Computed values

[PBE0-D3(BJ)] the gas-phase reaction MoO2F2 → MoOF2 + O (remark: not checked against measurements): bond dissociation enthalpy at 298 K = 600.0 kJ/mol, reaction entropy at 298 K and 1 bar = 161 J/(mol K)
[ωB97M-V//PBE0-D3(BJ)] gas-phase reaction B(CH2SiMe3)Cl2 → BCl2 + CH2SiMe3 (remark: not checked against measurements): bond dissociation enthalpy at 298 K = 462.8 kJ/mol, Gibbs energy of reaction at 298 K and 1 bar = 403 kJ/mol, Gibbs energy of reaction at 500 K and 1 bar = 361 kJ/mol, Gibbs energy of reaction at 700 K and 1 bar = 319 kJ/mol
[PBE0-D3(BJ)] gas-phase reaction ZrBr(NMe2)3 → ZrBr(NMe2)2 + NMe2 (remark: not checked against measurements): bond dissociation enthalpy at 298 K = 363.7 kJ/mol, reaction entropy at 298 K and 1 bar = 199 J/(mol K)
[r²SCAN-D4//PBE0-D3(BJ)] gas-phase reaction Co(dmap)2 → Co(dmap) + dmap, dmap: 1-dimethylamino-2-propoxo (remark: not checked against measurements): bond dissociation enthalpy at 298 K = 466.5 kJ/mol
[r²SCAN-D4//PBE0-D3(BJ)] gas-phase reaction CrCp(CO)2(NO) → CrCp(CO)(NO) + CO (remark: this method missed its lab check; a ground state's spin is unsure): bond dissociation enthalpy at 298 K = 203.2 kJ/mol
[ωB97M-V//PBE0-D3(BJ)] gas-phase reaction Sr(hfac)2 → Sr(hfac) + hfac, hfac: hexafluoroacetylacetonato (remark: not checked against measurements): bond dissociation enthalpy at 298 K = 522.8 kJ/mol, Gibbs energy of reaction at 298 K and 1 bar = 462 kJ/mol, Gibbs energy of reaction at 500 K and 1 bar = 417 kJ/mol, Gibbs energy of reaction at 700 K and 1 bar = 371 kJ/mol
[ωB97M(2)//PBE0-D3(BJ)] gas-phase reaction B(CF3)Cl2 → B(CF3)Cl + Cl (remark: not checked against measurements): bond dissociation enthalpy at 298 K = 512.8 kJ/mol
[ωB97M-V//PBE0-D3(BJ)] gas-phase reaction Cu(acac)(PEt3) → Cu(acac) + PEt3, acac: acetylacetonato (remark: this method missed its lab check): bond dissociation enthalpy at 298 K = 176.3 kJ/mol, Gibbs energy of reaction at 298 K and 1 bar = 129 kJ/mol, Gibbs energy of reaction at 500 K and 1 bar = 93 kJ/mol, Gibbs energy of reaction at 700 K and 1 bar = 58 kJ/mol
[r²SCAN-D4//PBE0-D3(BJ)] the gas-phase reaction Hf(vinyl)4 → Hf(vinyl)3 + vinyl (remark: not checked against measurements): bond dissociation enthalpy at 298 K = 325.4 kJ/mol
[PBE0-D3(BJ)] the gas-phase reaction GaH3(SMe2) → GaH3 + Me2S (remark: this method missed its lab check): bond dissociation enthalpy at 298 K = 78.7 kJ/mol, reaction entropy at 298 K and 1 bar = 132 J/(mol K)
[PBE0-D3(BJ)] the gas-phase reaction Si(OMe)3(OtBu) → Si(OMe)2(OtBu) + OMe (remark: not checked against measurements): bond dissociation enthalpy at 298 K = 487.7 kJ/mol, reaction entropy at 298 K and 1 bar = 185 J/(mol K)
[PBE0-D3(BJ)] gas-phase reaction ZrCl(OiPr)3 → ZrCl(OiPr)2 + OiPr (remark: not checked against measurements): bond dissociation enthalpy at 298 K = 468.9 kJ/mol, reaction entropy at 298 K and 1 bar = 192 J/(mol K)
[ωB97M-V//PBE0-D3(BJ)] gas-phase reaction Ti(NMe2)(OiPr)3 → Ti(NMe2)(OiPr)2 + OiPr (remark: not checked against measurements; unsure, as CCSD(T) disagrees): bond dissociation enthalpy at 298 K = 398.8 kJ/mol, Gibbs energy of reaction at 298 K and 1 bar = 339 kJ/mol, Gibbs energy of reaction at 500 K and 1 bar = 296 kJ/mol, Gibbs energy of reaction at 700 K and 1 bar = 253 kJ/mol
[PBE0-D3(BJ)] the gas-phase reaction Hf(tBu)(NMe2)3 → Hf(NMe2)3 + tBu (remark: not checked against measurements): bond dissociation enthalpy at 298 K = 263.7 kJ/mol, reaction entropy at 298 K and 1 bar = 207 J/(mol K)
[r²SCAN-D4//PBE0-D3(BJ)] gas-phase reaction InMe2(hfac) → InMe2 + hfac, hfac: hexafluoroacetylacetonato (remark: not checked against measurements): bond dissociation enthalpy at 298 K = 423.4 kJ/mol
[r²SCAN-D4//PBE0-D3(BJ)] gas-phase reaction Sn(nBu)Cl3 → SnCl3 + nBu: bond dissociation enthalpy at 298 K = 247.3 kJ/mol
[ωB97M(2)//PBE0-D3(BJ)] gas-phase reaction SiH2F2 → SiHF2 + H: bond dissociation enthalpy at 298 K = 403.5 kJ/mol
[PBE0-D3(BJ)] gas-phase reaction SiH3(hfac) → SiH3 + hfac, hfac: hexafluoroacetylacetonato (remark: not checked against measurements): bond dissociation enthalpy at 298 K = 386.6 kJ/mol, reaction entropy at 298 K and 1 bar = 180 J/(mol K)
[ωB97M-V//PBE0-D3(BJ)] gas-phase reaction Si(OMe)3(SMe) → Si(OMe)3 + SMe (remark: not checked against measurements): bond dissociation enthalpy at 298 K = 396.3 kJ/mol, Gibbs energy of reaction at 298 K and 1 bar = 345 kJ/mol, Gibbs energy of reaction at 500 K and 1 bar = 309 kJ/mol, Gibbs energy of reaction at 700 K and 1 bar = 273 kJ/mol
[ωB97M(2)//PBE0-D3(BJ)] gas-phase reaction Si(CH2SiMe3)(NMe2)3 → Si(NMe2)3 + CH2SiMe3: bond dissociation enthalpy at 298 K = 395.4 kJ/mol
[ωB97M-V//PBE0-D3(BJ)] the gas-phase reaction PbI3 → PbI2 + I: bond dissociation enthalpy at 298 K = 46.3 kJ/mol, Gibbs energy of reaction at 298 K and 1 bar = 10 kJ/mol, Gibbs energy of reaction at 500 K and 1 bar = -16 kJ/mol, Gibbs energy of reaction at 700 K and 1 bar = -43 kJ/mol
[ωB97M(2)//PBE0-D3(BJ)] gas-phase reaction AlH2Br → AlH2 + Br (remark: not checked against measurements): bond dissociation enthalpy at 298 K = 435.2 kJ/mol
[r²SCAN-D4//PBE0-D3(BJ)] gas-phase reaction Fe(CO)4(N2) → Fe(CO)3(N2) + CO (remark: this method missed its lab check; a ground state's spin is unsure): bond dissociation enthalpy at 298 K = 148.8 kJ/mol
[ωB97M-V//PBE0-D3(BJ)] gas-phase reaction Hf(NHiPr)(NMe2)3 → Hf(NMe2)3 + NHiPr (remark: not checked against measurements): bond dissociation enthalpy at 298 K = 426.7 kJ/mol, Gibbs energy of reaction at 298 K and 1 bar = 368 kJ/mol, Gibbs energy of reaction at 500 K and 1 bar = 327 kJ/mol, Gibbs energy of reaction at 700 K and 1 bar = 285 kJ/mol
[ωB97M(2)//PBE0-D3(BJ)] gas-phase reaction ZrCl3(NHMe) → ZrCl3 + NHMe (remark: not checked against measurements): bond dissociation enthalpy at 298 K = 395.9 kJ/mol
[ωB97M-V//PBE0-D3(BJ)] gas-phase reaction InMe2Br → InMeBr + Me (remark: not checked against measurements): bond dissociation enthalpy at 298 K = 264.0 kJ/mol, Gibbs energy of reaction at 298 K and 1 bar = 218 kJ/mol, Gibbs energy of reaction at 500 K and 1 bar = 184 kJ/mol, Gibbs energy of reaction at 700 K and 1 bar = 151 kJ/mol
[CCSD(T)//PBE0-D3(BJ)] gas-phase reaction WCl5(OMe2) → WCl5 + Me2O (remark: spin-orbit coupling is treated only roughly): bond dissociation enthalpy at 298 K = 77.9 kJ/mol
[ωB97M-V//PBE0-D3(BJ)] gas-phase reaction ZnCl(NEtMe) → ZnCl + NEtMe (remark: not checked against measurements): bond dissociation enthalpy at 298 K = 281.4 kJ/mol, Gibbs energy of reaction at 298 K and 1 bar = 232 kJ/mol, Gibbs energy of reaction at 500 K and 1 bar = 197 kJ/mol, Gibbs energy of reaction at 700 K and 1 bar = 162 kJ/mol
[r²SCAN-D4//PBE0-D3(BJ)] the gas-phase reaction Ru(CO)4(NCMe) → Ru(CO)4 + MeCN, NCMe: acetonitrile (remark: this method missed its lab check): bond dissociation enthalpy at 298 K = 94.5 kJ/mol
[CCSD(T)//PBE0-D3(BJ)] the gas-phase reaction BiI3 → BiI2 + I (remark: not checked against measurements): bond dissociation enthalpy at 298 K = 180.0 kJ/mol
[PBE0-D3(BJ)] gas-phase reaction ZrCl3(NHtBu) → ZrCl3 + NHtBu (remark: not checked against measurements): bond dissociation enthalpy at 298 K = 395.7 kJ/mol, reaction entropy at 298 K and 1 bar = 186 J/(mol K)
[ωB97M(2)//PBE0-D3(BJ)] gas-phase reaction MoO2Br2 → MoO2Br + Br: bond dissociation enthalpy at 298 K = 354.9 kJ/mol